Calculated properties

[r²SCAN] Ag₂BaSe₃SnTe in P1, triclinic, Fe-on-Sn substitution, sublattice concentration 1/4 (remark: doubtful): substitutional energy = 0.78 eV
[DFT-LDA] Au₂Si₂Y in I4/mmm, tetragonal, As-on-Si substitution, sublattice concentration 1/10 (remark: doubtful: it includes the strain energy of another functional's geometry): substitutional energy = 0.66 eV
[MACE-MPA-0 (machine-learned potential)] B₄Co₄FeNi₃ in Amm2, orthorhombic, Ru-on-Co substitution (next to 4 B, 2 Co and 9 Ni), sublattice concentration 1/12: substitutional energy = 0.66 eV
[HSE] Hf3NbN4 in R-3m, Ta substituting for Nb, 1 in 4 (remark: doubtful: it includes the strain energy of another functional's geometry): substitutional energy = 0.16 eV
[r²SCAN] chalcopyrite copper gallium diselenide in I4̄2d, tetragonal, Ta-on-Ga substitution, sublattice concentration 1/10: substitutional energy = 1.65 eV
[r²SCAN] L12 Fe₃Pt in Pm3̄m, cubic, Si-on-Pt substitution, sublattice concentration 1/8: substitutional energy = 0.31 eV
[r²SCAN] Co₄Pt₅ in I4/mmm, tetragonal, Fe-on-Pt substitution (next to 8 Co and 4 Pt), sublattice concentration 1/15: substitutional energy = -0.30 eV
[rev-vdW-DF2] C₂GaSeTi₄ in P6̄m2, hexagonal, Nb-on-Ti substitution (site 2 of 2), sublattice concentration 1/16 (remark: doubtful: it includes the strain energy of another functional's geometry): substitutional energy = 0.26 eV
[SevenNet-l3i5 (machine-learned potential)] Al₂Nb₂Ti in P4/mbm, tetragonal, Mo-on-Ti substitution, sublattice concentration 1/6: substitutional energy = 0.27 eV
[DFT-LDA] Al₃As₂In₅Sb₆ in Pm, monoclinic, Te-on-As substitution (next to 3 Al and 1 In), sublattice concentration 1/4 (remark: doubtful): substitutional energy = 0.33 eV
[GGA-PBEsol] Ag₄Al₇ in P1, triclinic, Zn-on-Ag substitution (site 2 of 4), sublattice concentration 1/12 (remark: doubtful): substitutional energy = 0.08 eV
[HSE] HNbS₂, P-on-S substitution in a sheet, sublattice concentration 1/18: substitutional energy = 2.52 eV
[HSE] β′-Mg₉Si₅, Mn-on-Si substitution (site 3 of 3), sublattice concentration 1/10: substitutional energy = 2.08 eV
[HSE] PdIn in C2/m, Pb substituting for In (next to 5 In and 6 Pd), 1 in 15: substitutional energy = 0.60 eV
[MACE-MPA-0 (machine-learned potential)] As₂GeTe₄ in R3̄m, rhombohedral, vanadium-on-Ge substitution, sublattice concentration 1/4 (remark: doubtful: it includes the strain energy of another functional's geometry): substitutional energy = 0.17 eV
[HSE] wurtzite-kesterite Ag₂S₄SiZn, Cu-on-Zn substitution, sublattice concentration 1/4 (remark: doubtful: it includes the strain energy of another functional's geometry): substitutional energy = 1.86 eV
[HSE] delta-chromium, substitutional Be (12-fold site), sublattice concentration 1/32 (remark: doubtful: it includes the strain energy of another functional's geometry): substitutional energy = 0.16 eV
[HSE] K₂NbO₆Sn in Fm3̄m, cubic, Bi-on-Nb substitution, sublattice concentration 1/4 (remark: doubtful: it includes the strain energy of another functional's geometry): substitutional energy = 8.33 eV
[r²SCAN+D3(BJ)-ATM] Ag₂Li₂S₄Ti in I4̄2m, tetragonal, Zr-on-Ti substitution, sublattice concentration 1/4: substitutional energy = -0.31 eV
[r²SCAN] AlAs₂In₅P₄ in Pm, monoclinic, Sn-on-Al substitution, sublattice concentration 1/4 (remark: doubtful): substitutional energy = 1.89 eV
[BEEF-vdW] L10 NiPt, Zn-on-Pt substitution, sublattice concentration 1/16 (remark: doubtful: it includes the strain energy of another functional's geometry): substitutional energy = -0.44 eV
[DFT-LDA] In₄N₃P in Pm, monoclinic, C-on-N substitution (site 2 of 3), sublattice concentration 1/12 (remark: doubtful: it includes the strain energy of another functional's geometry): substitutional energy = 3.07 eV
[r²SCAN] GeSe2 in I-42d, Bi substituting for Ge, 1 in 16: substitutional energy = 1.22 eV
[optPBE-vdW] RhTi₂ in I4/mmm, tetragonal, Ta-on-Rh substitution, sublattice concentration 1/9: substitutional energy = 2.50 eV